Simulation summary

α-quartz SiO2 (P3221), P on Si's site next to interstitial H, charge -1, spin 1/2, about C1 symmetry, nucleus: Si with 4 O at 1.59 to 1.63 Å, 2.97 Å from the atom with the most spin / r2SCAN on HSE06 geometries (remark: this charge is never the stable one) / net spin within the atom's Voronoi cell: 0.009 electrons
Si(100)-p(2×2) + 13.5 Br/nm², adsorbed on the bare buckled-dimer surface, removal of one surface atom as SiBr4(g), 1.18 nm² slab cell / RPBE//r2SCAN+rVV10 (remark: not checked against measurements; a rebuilt layer, which a real surface needn't reach; an upper bound) / ΔE_removal at the most favorable site found, with any ligands drawn from the surface: -0.49 eV
3-layer stack of GaSe in AbbA CaaC AccA stacking, site order: bottom to top, uppercase = anion / HSE06 on r2SCAN+rVV10 geometries (remark: not checked against measurements) / proportion of the conduction-band-edge state localised in layer 2 from the bottom: 41 % / proportion of the conduction-band-edge state localised in layer 3 from the bottom: 30 %
C2H5 adsorbed on Al-terminated θ-CuAl2(001) precovered with 4.1 C2H5 per nm², slab cell with a surface area of 1.46 nm² / r2SCAN+rVV10//rev-vdW-DF2 (remark: the same calculation in rev-vdW-DF2 missed its lab check on clean surfaces; the surface itself rearranges) / formation energy ΔE_f with respect to gaseous CH4 and H2: 0.89 eV / coverage-induced change in adsorption energy from the clean surface (positive if weaker): -0.12 eV
RhCl(CO)2* → Rh(CO)2* + Cl* on Rh(111) precovered with 23.8 B/nm², slab cell with a surface area of 1.01 nm² / optB88-vdW//rev-vdW-DF2 (remark: the same calculation in rev-vdW-DF2 missed its lab check on clean surfaces' barriers; the layer has a lower arrangement that the search missed; the barrier may be too high, as the path starts above the reactants' lowest state; the saddle has no imaginary mode on a rigid slab; the surface itself rearranges; the layer rearranges into a lower form than its reference) / E_TS relative to the gas-phase reactant: -3.72 eV / change in apparent activation energy relative to the clean surface, both measured from the gas phase: -0.42 eV
the aqueous cleavage of the Si-O bond of Si(OSiH3)(OH)2-OSiH3 (a cluster model of SiO2) by HF, 4 further explicit waters, etchant at 1 mol/L, associative path / PBE0-D3(BJ)/SMD//B3LYP-D4 (remark: this method missed its lab check; in ωB97M-V/SMD it lies below a neighboring minimum, so is no barrier from that side) / relative Gibbs energy of TS2 (hydrogen transfer, 25 °C, separated reactants as zero): 47.3 kJ/mol / ΔG(TS3, Si–O cleavage) vs. separated reactants at 25 °C: 49.8 kJ/mol
1L-PtS2 on polar 1L α-In2Se3, cells: 2×2 on √3×√3, twist: 30°, polar layer: strained to match, dipole toward PtS2, fourfold side at the interface / optB86b-vdW (remark: not checked against measurements) / valence band maximum with respect to the top-surface vacuum level: -5.468 eV / E_CBM − E_vac (top side): -4.747 eV
organosilicate glass (SiCOH) with CH2 as a quarter of its bridges (modelled as Si32C16O48H32), reaction Si-O + HBr → Si-Br + H-O of one molecule with one Si-O bond, mean over 3 typical bonds / PBE0-D3(BJ) on r2SCAN+rVV10 geometries (remark: the same calculation in r2SCAN+rVV10 missed its lab check on reaction energies; the glass is a bond-switching model; at some sites the attacked bond doesn't fully break) / energy change on reaction, starting from the free gas and the gas-free glass (negative when favoured): 1.03 eV